monoclinic HfO2 [P21/c], N on O's site next to a vacancy of O, charge 0, spin 1/2, on the O site with 4 Hf at a mean 2.20 Å and the O site with 3 Hf at a mean 2.08 Å, about C1 symmetry, nucleus: Hf with 7 O at 2.05 to 2.25 Å, 3.37 Å from the atom with the most spin
functional: r²SCAN on HSE06 geometries
remark: hardly checked against measurements for such a metal; the orbital term is left out, and may be large; the isotropic part lacks core polarization
¹⁷⁷Hf Fermi contact hyperfine interaction: 17.3 MHz
dipolar ¹⁷⁷Hf hyperfine coupling constant T (A∥ = a_iso + 2T): 0.43 MHz